[ωB97X-D3(BJ)] gaseous Zn(SiH3)⁺, singlet, cation of: (silyl)zinc: charge on the Zn atom from Hirshfeld population analysis (HPA) = 0.67 e, silyl group charge (Hirshfeld) = 0.33 e
[rev-vdW-DF2] Co(0001) with adsorbed N₂O and no other surface species or termination layer, coverage 1.19 per nm², reacted: split into N2 (on Co) and O (on Co), 1 N-O bond opened (remark: the same calculation in r2SCAN+rVV10 missed its lab check; other products may be lower): ΔE_ads, reactive, from the gas phase (exothermic < 0) = -3.58 eV
[optB88-vdW//rev-vdW-DF2] an adlayer of acac on Ni-terminated δ-Ni2Si(100) (axes b < a < c), 1.05 nm² cell, acac: acetylacetonate (remark: not checked against measurements): mean energy of formation per adspecies at a surface density of 1.0 nm⁻², relative to CH₄(g), H₂O(g) and H₂(g) = 3.93 eV, mean energy of formation per adspecies at a surface density of 1.9 nm⁻², relative to CH₄(g), H₂O(g) and H₂(g) = 3.82 eV, mean energy of formation per adspecies at a surface density of 2.9 nm⁻², relative to CH₄(g), H₂O(g) and H₂(g) = 4.00 eV, mean energy of formation per adspecies at a surface density of 3.8 nm⁻², relative to CH₄(g), H₂O(g) and H₂(g) = 4.26 eV
[transition-state theory on rev-vdW-DF2//r2SCAN+rVV10] hydrogen-terminated Si(001)-2×1 surface, reaction SiHCl(g) + H* → SiH2Cl* (insertion in a surface bond) at a surface Si atom, surface supercell of 2.36 nm² (remark: not checked against measurements): log10 of the number of barrier crossings per second per free site from the gas at 1 Torr, 800 °C = 4.3, log10 of the number of barrier crossings per second per free site from the gas at 1 Torr, 1000 °C = 4.0, common logarithm of the rate constant in s⁻¹ for the adsorbed reactant to cross the barrier at 400 °C = 11.3, common logarithm of the rate constant in s⁻¹ for the adsorbed reactant to cross the barrier at 600 °C = 11.7, common logarithm of the rate constant in s⁻¹ for the adsorbed reactant to cross the barrier at 800 °C = 11.9, common logarithm of the rate constant in s⁻¹ for the adsorbed reactant to cross the barrier at 1000 °C = 12.0
[HSE06 on r2SCAN geometries] amorphous Ga₂O₃ (a-Ga₂O₃), O atom (bonded to 3 Ga at 1.81 to 1.93 Å), sample 4, generated by quenching, no defect introduced (remark: such values missed their lab check; a learned potential made the glass): NQCC C_Q for ¹⁷O = 6.48 MHz
[ωB97M-V//ωB97X-D3(BJ)] gas-phase dissociation GeCl3(Me-amd)⁻ → GeCl3 + Me-amd⁻, Me-amd: N,N'-dimethylacetamidinato (remark: not checked against measurements): dissociation energy at 0 K = 2.84 eV
[DFT-HSE06] 4H-silicon carbide in P6₃mc, interstitial Mo atom (Moᵢ), ground-state configuration in each charge state (remark: the spin is unsure; not checked against measurements): transition level ε(+2/+1) measured from the VBM = 0.84 eV, ∂(ε(+2/+1) − E_VBM)/∂P = 0 meV/GPa, shift per unit pressure of the (+2/+1) trap depth measured from the conduction band edge, E_C − E_T = 2 meV/GPa
[DFT-r2SCAN] O at the asymmetric Σ75 52.2° GB with planes (3 4̄ 0)/(2 1̄1 10) in face-centred cubic Rh, lowest-energy configuration from the search, coverage 3.69 nm⁻² (remark: not checked against measurements; the solute changed the boundary's structure; a lower structure may exist): E_seg relative to the most stable site in bulk Rh, averaged per solute atom (negative if bound) = -1.86 eV
[HSE06-D3(BJ)//r2SCAN+rVV10] non-crystalline SiO₂ with an areal fluorine density of 4.1 atoms nm⁻², reaction HfCp(NMe2)3 → Hf(C5H5)(NMe2)2* + NMe2* (opening one of the surface's Si-O bonds; HfCp(NMe2)3 = (cyclopentadienyl)tris(dimethylamido)hafnium), supercell area of 1.45 nm² (remark: not checked against measurements; one patch of a glass that a learned potential made; the slab has a lower form): reaction energy to the adsorbed products, relative to the separated reactants = -1.73 eV
[transition-state theory on optB88-vdW//r2SCAN+rVV10] clean TiN(100) surface, MoOF4 adsorbed on a full inhibitor layer of butanethiol (bound by BuSH → C4H9S* + ½ H2; 5.6 per nm²), less one molecule per cell,, supercell area of 1.78 nm² (remark: not checked against measurements; it binds more strongly between the inhibitors; the adsorbed precursor is ionized, so this holds only at about one per cell; the reference layer relaxed to a lower form; with estimated vibrations): Arrhenius E_des for intact molecular desorption at 400 °C = 0.73 eV, lg(k_des/s⁻¹), molecular desorption, T = 250 °C = 8.8, lg(k_des/s⁻¹), molecular desorption, T = 400 °C = 10.4, lg(k_des/s⁻¹), molecular desorption, T = 550 °C = 11.4
[r2SCAN+rVV10] vacancy-compensated Sc-doped Pca2₁ Hf₀.₅Zr₀.₅O₂, Sc on 6.25% of cation sites and vacancies on 1.56% of O sites, Hf₁₅Zr₁₅Sc₂O₆₃ SQS supercell, one configuration, matched to the polar phase's (001) plane at -1% biaxial strain, own lowest-energy orientation (remark: not checked against measurements): energy relative to the polar orthorhombic Pca2_1 film = 0.0 meV per formula unit
[r2SCAN+rVV10] tetragonal (P42/nmc) Hf0.5Zr0.5O2 with Dy on 12.5% of the cation sites and compensating vacancies on 3.12% of the O sites, stress-free, one quasi-random Hf14Zr14Dy4O62 cell (remark: the tetragonal cell is distorted, and is tetragonal only on average; nearer to cubic than to tetragonal): mean Bader charge on Dy atoms = 2.21 e, mean Bader charge on Hf atoms = 2.73 e, mean Bader charge on Zr atoms = 2.70 e, mean Bader charge on O atoms = -1.37 e
[rev-vdW-DF2//r2SCAN+rVV10] clean molybdenum (110) surface, reaction Mo(PhEt)2 → C16H19Mo* + H* (by C-H scission; Mo(PhEt)2 = bis(ethylbenzene)molybdenum) at a full inhibitor layer of acetic acid (bound by AcOH → C2H3O* + O* + ½ H2; 3.9 per nm²), less one molecule per cell,, supercell area of 1.54 nm² (remark: not checked against measurements; the inhibitors move aside, over an unknown barrier): reaction energy to the adsorbed products, relative to the separated reactants = -1.53 eV
[DFT-r2SCAN] non-crystalline In–Ga–Zn oxide with [In]:[Ga]:[Zn] = 1:3:6, Ga atom (bonded to 5 O; 3.40 Å from the defect) at interstitial H (charge -1; as H on metal; nearest metals Zn at 1.6 Å, Ga at 2.4 Å, Zn at 2.8 Å, Zn at 2.9 Å and Zn at 3.0 Å) (remark: such values missed their lab check; a learned potential made the glass; usually not the lowest form at this charge): C_Q(⁷¹Ga) = 18.7 MHz, asymmetry parameter η of the electric field gradient tensor = 0.34
[PBE0-D3(BJ)] gas-phase reaction AsCl2(SMe) → AsCl2 + SMe (remark: not checked against measurements): bond strength as the dissociation enthalpy at T = 298 K = 239.6 kJ/mol, reaction entropy ΔS_r (298 K, 1 bar) = 168 J/(mol K)
[DD-PBE0 on HSE06 geometries] monoclinic zirconia, substitutional C on the O site (C_O), charge +1, spin 1/2, on the O site with 3 Zr at a mean 2.09 Å, about C1 symmetry, nucleus: Zr with 6 O at 2.05 to 2.30 Å and 1 C at 2.50 Å, 2.5 Å from the atom with the most spin (remark: this charge is never the stable one; the isotropic part lacks core polarization): Zr-91 spin-dipolar hyperfine constant A_dip (A∥ = A_iso + 2A_dip) = -9.56 MHz